Simulation summary

1. triclinic rubidium cobalt sulfide Rb4Co2S5 (P-1, #2): r²SCAN+rVV10 n(Rb 4p) per atom summed over filled states 6.0, occupied Rb 4p band centre relative to the VBM -10.87 eV, n(Co 3d) per atom summed over filled states 7.4, occupied Co 3d band centre relative to the VBM -3.04 eV, n(S 3p) per atom summed over filled states 5.0, occupied S 3p band centre relative to the VBM -2.23 eV
2. triclinic C20H20I3N4O2Re (P-1, #2): r²SCAN+rVV10 pressure coefficient of the band gap dE_g/dP -125 meV/GPa, computed band gap volume deformation potential 1.24 eV, computed derivative of the smallest direct gap with respect to ln V 0.84 eV, K 9.9 GPa